According to a calculation of effective masses (r2SCAN on HSE06's structure, without spin-orbit coupling), rhombohedral CdAl4Sb4S (No. 160) has a distance from the holes' edge to the other spin's of 0.00 eV.